First-principles data

When NbMoSe₃Te in P3m1 is calculated with r²SCAN+rVV10 (remark: without LO-TO splitting), the top zone-centre optical mode is 336 cm⁻¹.

We ran GGA-PBEsol on GeSiC in Imm2 (+1.5% [100] uniaxial strain) (remark: without LO-TO splitting) and found that its top zone-centre optical mode is 663 cm⁻¹.

We ran GGA-PBEsol on Cd₂Zn₃O₅ (cadmium zinc oxide) in Cm (-2.4% [100] uniaxial strain) (remark: without LO-TO splitting) and found that its top zone-centre optical mode is 543 cm⁻¹.

When CdInAlSe₄ (cadmium indium aluminum selenide) in I4̄ is calculated with GGA-PBEsol (remark: without LO-TO splitting), the top zone-centre optical mode is 361 cm⁻¹.